DFT results

[r2SCAN+U] InO₃₂Ti₁₅ (#38): energy of formation = -3.16 eV per atom